Calculated properties

| Compound | Symmetry | Case | Method | Remark | Result |
|---|---|---|---|---|---|
| Bi<sub>2</sub>S<sub>4</sub>Sr | Cmcm | - | r²SCAN | doubtful: two programs disagree under PBEsol | optical extinction coefficient at a wavelength of 589 nm 0.244 |
| Mg<sub>2</sub>Mo<sub>4</sub>NiRh<sub>5</sub> | I4/mmm | +1% biaxial strain in the (001) plane | r²SCAN | - | average DOS within approximately ±0.4 eV of the Fermi level 0.661 states/eV per atom; average in-plane stress (tensile positive) 3.246 GPa |
| O<sub>6</sub>Pd<sub>2</sub>Zr | P-31m | - | mBEEF | - | harmonic average of the effective mass of holes over crystal directions 1.508 mₑ |
| Ga<sub>2</sub>Hf<sub>5</sub>Si<sub>3</sub> | R-3m | - | MACE-MPA-0 (machine-learned potential) | - | arithmetic mean of the Voigt and Reuss shear moduli 37.86 GPa; modulus of elasticity (Hill average) 100.8 GPa; elastic stiffness coefficient c<sub>11</sub> 124.3 GPa; elastic stiffness coefficient c<sub>12</sub> 80.93 GPa; elastic stiffness coefficient c<sub>13</sub> 88.68 GPa; elastic stiffness coefficient c<sub>33</sub> 132.5 GPa |
| Hg<sub>3</sub>S<sub>5</sub>SeZn<sub>3</sub> | P1 | - | HSE06 | - | theoretical energy gap 1.6 eV |
| Br<sub>4</sub>Cs<sub>2</sub>F<sub>2</sub>Pb | C2/m | - | vdW-DF-cx | - | cell volume per atom 32 Å³ per atom |
| PrRhNiGeSb | P4/nmm | on the lattice of PrRhNiSnSb | PBEsol+SOC | - | average DOS within approximately ±0.2 eV of the Fermi level 2.125 states/eV per atom; maximum site-projected spin moment 1.950 μ_B; maximum absolute site-resolved orbital moment m<sub>orb</sub> 1.746 μ_B |
| Bi<sub>2</sub>CaCu<sub>2</sub>Na<sub>2</sub> | R-3m | - | PBEsol | - | bulk modulus B 36 GPa |
| GaIn<sub>4</sub>P<sub>4</sub>Sb | R3m | - | PBEsol | - | theoretical energy gap 0.0 eV |
| As<sub>6</sub>BiRb<sub>3</sub>Se<sub>12</sub> | P-3 | - | r2SCANh | - | theoretical direct gap E<sub>g</sub>,dir 2.476 eV |
| PtNiGeSi | P4mm | - | r2SCAN+rVV10 | - | ΔE<sub>f</sub> -0.3 eV atom⁻¹ |
| tetragonal Be<sub>12</sub>Ti | - | - | PET-OMat-S (machine-learned potential) | - | ΔE<sub>f</sub> -0.2 eV atom⁻¹ |
| C<sub>20</sub>H<sub>14</sub>P<sub>2</sub>O<sub>2</sub> | P-1 | - | LDA | - | theoretical energy gap 1.3 eV |
| Co<sub>4</sub>Ga<sub>3</sub>Ge | R3 | - | r²SCAN | - | average DOS within approximately ±0.2 eV of the Fermi level 0.689 states/eV per atom; spin polarisation in the vicinity of the Fermi level -65.52 %; maximum site-projected spin moment 0.986 μ_B |
| Lu<sub>2</sub>O<sub>3</sub> | Cmcm | - | PBEsol | - | harmonic average of the effective mass of holes over crystal directions 1.083 mₑ |
| Al<sub>7</sub>Ta<sub>6</sub> | R-3m | - | PET-OMat-S (machine-learned potential) | - | cell volume per atom 16 Å³ per atom |
| Al<sub>2</sub>CoFeIr<sub>2</sub>Zr<sub>2</sub> | P-4m2 | +1.5% uniaxial strain along [001], other dimensions held | HSE06 | - | net magnetic moment μ 0.1 Bohr magnetons per atom |
| Al<sub>4</sub>Fe<sub>3</sub>Mn | P4/mmm | - | LDA | - | elastic stiffness coefficient c<sub>13</sub> 148.8 GPa; elastic stiffness coefficient c<sub>33</sub> 277.8 GPa; elastic stiffness coefficient c<sub>44</sub> 154.8 GPa; maximum site-projected spin moment 1.992 μ_B; magneto-crystalline anisotropy energy per atom (positive values indicate an easy axis) 0.047 meV atom⁻¹; K<sub>u</sub> 0.662 MJ/m³ |
| AlScSi<sub>2</sub> | P-3m1 | - | HISS | - | theoretical energy gap 0.0 eV |
| Sn3S4Se2 | - | sheet | PBEsol | doubtful | conduction-band effective mass 0.35 mₑ |
| Fe<sub>5</sub>NiPdPt | Imma | - | MACE-MPA-0 (machine-learned potential) | - | arithmetic mean of the Voigt and Reuss shear moduli 58.94 GPa; modulus of elasticity (Hill average) 157.9 GPa; highest Γ-point phonon frequency of the simulation cell 216.0 cm-1; energy difference ΔE with respect to the Amm2 ordered configuration 0.497 meV atom⁻¹; Poisson's ratio (Voigt–Reuss–Hill average) 0.339; aggregate compressional wave velocity V<sub>P</sub> 4.861 km/s |
| AgNi<sub>2</sub>S<sub>4</sub> | P2/m | at 3 GPa | r²SCAN | - | average DOS within approximately ±0.4 eV of the Fermi level 0.337 states/eV per atom |
| Ag<sub>2</sub>CdS<sub>2</sub>Se<sub>2</sub>Sn | Ama2 | - | PET-MAD-S 1.6 (machine-learned potential) | - | ΔE<sub>f</sub> -0.3 eV atom⁻¹ |
| GdNbO4 | C2/c | +1% uniaxial strain along [010] | r²SCAN | doubtful | conduction-band effective mass 1.24 mₑ |
| CrFe<sub>2</sub>Ni<sub>9</sub> | P4/mmm | - | LDA | - | cell volume per atom 10 Å³ per atom |
| Mo2W2S7Te | P3m1 | +1.6% uniaxial strain along [11-20], other dimensions held | rev-vdW-DF2 | doubtful: the gap is so narrow that the bands may be inverted | harmonic average of the effective mass of holes over crystal directions 1.129 mₑ |
| C4Br2F6Te | C2/c | - | AM05 | - | harmonic average of the effective mass of holes over crystal directions 2.364 mₑ |
| Ag<sub>6</sub>Cu | R-3m | at 10 GPa | r²SCAN | - | average DOS within approximately ±0.2 eV of the Fermi level 0.266 states/eV per atom |
| LaSnO | P4/nmm | - | PBEsol | - | density ρ 6.688 g/cm3; mean nearest-neighbour (NN) spacing 2.603 Å; length of lattice vector a 4.039 Å; unit cell dimension c 8.331 Å; average of the 4 shortest interatomic distances from the La site 2.351 Å |
| Cu<sub>3</sub>N | Pm-3m | +1.6% biaxial strain in the (110) plane | r²SCAN | - | energy difference ΔE with respect to the unstrained lattice 3.636 meV atom⁻¹; average in-plane stress (tensile positive) 2.642 GPa |
| S<sub>4</sub>Sn<sub>2</sub>Te<sub>2</sub>Zr | P-3m1 | at 2 GPa | r2SCAN+rVV10 | - | theoretical energy gap 0.0 eV |
| ZrTi2PdNi3P4 | Pm | -1.5% biaxial strain in the (001) plane | PBEsol | - | cell volume per atom 14 Å³ per atom |